EAM (force field) run on TiTaW (space group Imma) finished: compression modulus = 185 GPa
LDA run on BiSbSe3 (space group R3m, #160) finished: compression modulus = 47 GPa
MACE-MPA-0 (machine-learned potential) run on Hg3SeTe2 (space group P3m1) finished: compression modulus = 38 GPa
SevenNet-l3i5+D3(BJ) (machine-learned potential) run on ZnSnO3 (space group R3m) finished: compression modulus = 152 GPa
PBEsol run on ScCu2InO4 (space group P-3m1, #164) finished: compression modulus = 141 GPa
SevenNet-0 (machine-learned potential) run on fcc elemental iron (remark: not the ground state) finished: compression modulus = 36 GPa; vs expt.: bulk modulus 127 GPa (fcc, zero-pressure value from linear pressure fit, synchrotron X-ray diffraction)
MACE-MPA-0 (machine-learned potential) run on rhombohedral cesium trichlorogermanate (space group R3m, #160), constrained to the CsGeBr3 lattice finished: compression modulus = 5 GPa
PET-MAD-S 1.6 (machine-learned potential) run on Ta5NbC6 (space group P-3m1) finished: compression modulus = 249 GPa
CHGNet 0.3.0 (machine-learned potential) run on HfZrMo2O8 (space group C222) finished: compression modulus = 122 GPa
r2SCAN run on dhcp aluminium (space group P63/mmc, #194) finished: compression modulus = 92 GPa; vs expt.: Al (Fm-3m): bulk modulus 75.5 GPa (293 K, 99.99% purity)
PET-OMat-S (machine-learned potential) run on HfZr2NbO8 (space group P-4m2, #115) finished: compression modulus = 166 GPa
PET-OMat-S (machine-learned potential) run on Cu3ZnSSe3 (space group Pm, #6) finished: compression modulus = 67 GPa
PET-OMAD-S (machine-learned potential) run on ordered Ge0.3Si0.7 (space group R3m, #160) finished: compression modulus = 81 GPa
PBE run on Ti2RuNiSi2 (space group P21/m, #11) finished: compression modulus = 181 GPa
PBEsol+D3 run on MgBe2P2 (space group P-3m1, #164) finished: compression modulus = 102 GPa
r2SCAN run on L12 ScPd3 finished: compression modulus = 161 GPa
PET-OMAD-S (machine-learned potential) run on IrAl3 (space group Pm-3m, #221) finished: compression modulus = 195 GPa
optB88-vdW run on Heusler NbRu2Al finished: compression modulus = 232 GPa
PET-OMat-S (machine-learned potential) run on ThGa (space group Cmcm, #63) finished: compression modulus = 76 GPa
r2SCAN run on In2GaAs3 (space group P3m1, #156), constrained to the In2GaP3 lattice finished: compression modulus = 96 GPa
MACE-MPA-0 (machine-learned potential) run on LaGdO2S (space group P3m1, #156) finished: compression modulus = 104 GPa
PBE+U run on hafnium germanate (HfGeO4) (space group Cmmm, #65) finished: compression modulus = 205 GPa; vs expt.: HfGeO4 (I41/a): bulk modulus 242 GPa
MACE-MPA-0 (machine-learned potential) run on MnFeNi (space group Fmm2, #42) finished: compression modulus = 112 GPa
MACE-MPA-0 (machine-learned potential) run on AuSbO2 (space group R-3m, #166) finished: compression modulus = 74 GPa